Simulation summary

At the r²SCAN level, the 12 O atoms (those within 4 Å of the defect) at an O vacancy holding one H (charge -1; as H on metal; the missing O was bonded to 1 In, 1 Ga and 2 Zn; nearest metals Ga at 1.9 Å, In at 2.2 Å, Zn at 2.2 Å, Zn at 2.7 Å and Zn at 3.6 Å) in a-InGaZnO4 model prepared by cooling at 270 K/ps (remark: not checked against measurements; a learned potential made the glass; it may ionize in a larger cell; metals trap two of the electrons, and in HSE06 such forms are almost never as stable as charge +1; without the cell's charged background, about 0.2 eV higher per unit of positive charge) shows a site-averaged initial-state O 1s CLBE shift relative to the same sites without the defect of -0.02 eV.